compound & symmetry & system & theory & remark & result \\
\hline
SrRuP & P4/nmm & neutral Ru interstitial, 24-atom cell & HSE & - & density of states within about 0.4 eV of the Fermi level 0.414 states/eV per atom \\
Sr2Cu3Al6 & P31m & neutral N interstitial, 33-atom cell & HSE & - & density of states within about 0.4 eV of the Fermi level 0.343 states/eV per atom \\
SrPd$_{4}$Si & Pmma, orthorhombic & - & GGA-PBEsol & - & density of states within about 0.4 eV of the Fermi level 0.344 states/eV per atom \\
VPt$_{5}$Ni$_{6}$ & Immm, orthorhombic & Va$_\text{Ni}$ (q = 0) (next to 4 Ni, 6 Pt and 2 V), 36-atom supercell & r²SCAN & - & density of states within about 0.4 eV of the Fermi level 1.242 states/eV per atom \\
Ti5Si3O & P63/mcm & - & r²SCAN & - & density of states within about 0.4 eV of the Fermi level 0.504 states/eV per atom \\
LaPdSi & I4$_{1}$md, tetragonal & - & GGA-PBEsol & - & density of states within about 0.4 eV of the Fermi level 0.671 states/eV per atom \\
AuAl & Pnma, orthorhombic & Zn$_\text{Al}$, doped with 25% zinc & HISS & - & density of states within about 0.4 eV of the Fermi level 0.181 states/eV per atom \\
Y$_{6}$RhIn$_{2}$ & P$\bar{6}$2m, hexagonal & - & v2-sregTM & - & density of states within about 0.4 eV of the Fermi level 1.336 states/eV per atom \\
full-Heusler Co$_{2}$FeAl & - & Cu$_\text{Fe}$, doped with 12.5% copper & optB86b-vdW & - & density of states within about 0.4 eV of the Fermi level 0.529 states/eV per atom; spin polarisation near the Fermi level -10.63 %; net spin moment of the cell 33.29 μB; largest spin moment on one atom 2.678 μB \\
Ti$_{6}$Pt$_{7}$Al$_{16}$ & Fm$\bar{3}$m, cubic & Ga$_\text{Al}$ (13-fold site), 1 of 16 replaced & rVV10 & - & density of states within about 0.4 eV of the Fermi level 0.338 states/eV per atom \\
Ba$_{6}$Cu$_{3}$Al$_{2}$Ga$_{19}$ & P2, monoclinic & far configuration & HSE & doubtful & density of states within about 0.4 eV of the Fermi level 0.288 states/eV per atom \\
Sc$_{3}$Pt$_{2}$Au & P4/mmm, tetragonal & - & r2SCAN+SOC & - & density of states within about 0.4 eV of the Fermi level 0.560 states/eV per atom \\